DFT results

| Crystal | Space group | Case | Theory | Result |
|---|---|---|---|---|
| V$_6$FeGa | Pm-3 | - | r2SCAN | density ρ 6.90 g cm⁻³; decomposition energy ΔE$_d$ (compound minus competing phases) 20 meV atom⁻¹; cohesive energy E$_c$ 4.60 eV per atom; total DOS at the Fermi energy 0.66 per eV per atom |
| Ba$_3$SiO$_5$ | I4/mcm | - | r2SCAN | DOS effective mass of electrons m$_{de}$ 3.16 m₀; DOS effective mass m$_d$* for holes 6.64 m₀; minimum energy separation to the next conduction band for states near the CBM 0.64 eV; electron effective mass in the lightest direction 0.76 m₀; effective electron mass m$_n$* in the direction of largest mass 5.96 m₀; energy separation between the CBM and the opposite-spin conduction band edge 0.00 eV |
| ordered Ba$_{0.5}$Sr$_{0.5}$O | R-3m | Fe interstitial defect | r2SCAN, against HSE06's band edges | donor level below the CBM 0.43 eV; deepest defect transition level, from the nearer of the VBM and CBM 1.25 eV |
| MgGa$_2$As$_2$(10-17) surface | R-3m | - | r2SCAN | surface energy σ 0.6 J/m^2 |
| Ca$_2$NiN$_2$ | I4/mmm | - | r2SCAN | shear modulus 54 GPa; Young's modulus of elasticity 135 GPa |
| OsBe$_7$Ge$_8$As$_{16}$(1 1 0) surface | P1 | - | r2SCAN | surface energy σ 0.8 J/m^2 |
| Fe$_4$Ti$_2$O$_9$ | Cc | - | r2SCAN+U | O vacancy formation energy E$_{vac}$ at the surface 2.64 eV |
| ordered Mg$_{0.5}$Zn$_{0.5}$O | I4$_1$/amd | - | r2SCAN | formation energy from the elements -2.3 eV per atom |
| ordered Ga$_{0.75}$Al$_{0.25}$N | Pmn2$_1$ | - | r2SCAN | formation energy from the elements -0.9 eV per atom |
| Y5Si3 | P63/mcm | dilute V solute | r2SCAN | solution energy of V on the Si site 1.15 eV; heat of solution of vanadium on the silicon sublattice at the solubility limit 1.15 eV; ΔV per V-for-Si substitution 6.5 Å^3; binding energy between a vacancy and substitutional vanadium on the silicon site 0.05 eV |
| BaCuBi | P6$_3$/mmc | - | r2SCAN+rVV10 | net spin moment 0.0 μ_B/atom |
| Na$_3$Mg$_2$F$_7$ | I4/mmm | - | TDDFT on the F centre (PBE0, in an embedded cluster) | band-averaged optical absorption energy of the F centre calculated with TD-DFT 3.43 eV; F-centre excitation energy (lowest band component, TD-DFT) 3.20 eV; F-band splitting from TDDFT 0.69 eV |
| Ni6O7 | P-1 | (104) surface | r2SCAN | surface energy σ 0.9 J/m^2 |
| Ti$_3$RhN | Cmcm | B interstitial defect | r2SCAN | E$_b$ of one added B atom -0.70 eV; effective volume of one added boron atom 9.4 Å^3; change in total cell magnetisation on addition of one boron atom 0.00 μ_B |
| Ti2TaC2 | C2/c | - | LDA | density ρ 8.37 g cm⁻³; decomposition energy ΔE$_d$ (compound minus competing phases) 57 meV atom⁻¹; total DOS at the Fermi energy 0.43 per eV per atom |
| MoTeSe | P-3m1 | - | r2SCAN+rVV10 | shear modulus 32 GPa; Young's modulus of elasticity 77 GPa |